## Sc5Ta4N7 in R-3m, no spin
DFT-r2SCAN results
E_form: -1.74 eV atom⁻¹

## Mg₂MnO₃ in Cmc2₁
r2SCAN+U results
E_form: -2.60 eV atom⁻¹

## Ti₃MoB₂ in Amm2
DFT-r2SCAN results
E_form: -0.57 eV atom⁻¹

## Li₂TlMgBr₆ in P-1
r2SCAN+rVV10 results
E_form: -1.35 eV atom⁻¹